DFT results

crystal & space group & case & theory & electron work function [eV] \\
\hline
Mn4Fe2Ga3 & P-3m1 & (11-20)-oriented surface & r²SCAN & 4.47 \\
ordered Mg1.5Zn0.5Au & P-3m1 & (10-11)-oriented surface & r²SCAN & 3.84 \\
Y2Ru2Ga & Immm & (013) surface & r²SCAN & 3.60 \\
ZrCuSi & Pnma & (010)-oriented surface & r²SCAN & 4.17 \\
Sc2AlH2 & I4/mmm & (101)-oriented surface & r²SCAN & 3.70 \\
PbSn2As2 & R-3m & (01-12) surface & r2SCAN+rVV10 & 4.09 \\
CrRu3 & P63/mmc & (20-21)-oriented surface & r²SCAN & 4.69 \\
Rh3Pt & I4/mmm & (111) surface & r²SCAN & 4.96 \\
Hf2CoGe2 & C2/m & (10-1)-oriented surface, no spin & r²SCAN & 4.13 \\
TiV2C3 & Immm & (103) surface & r²SCAN & 4.05 \\
Ni7PtSi8 & P-1 & (02-1) surface, no spin & r²SCAN & 4.89 \\
TiGeSb & P4/nmm & (001)-oriented surface & r²SCAN & 4.73 \\